Calculations on ordered Ba0.5SrCa1.5Hg2 [#6] with DFT (PBE) (remark: doubtful: it includes the strain energy of another functional's geometry) yield a Sr3Ca3Hg4–Ba3Ca3Hg4 mixing energy (Amm2 endmembers as reference) of 1.990 meV per atom.